Co3CuAu5In6 (space group Cm), short dopant–dopant distance | GGA-PBEsol | minimum Cu–Cu separation 2.605 Å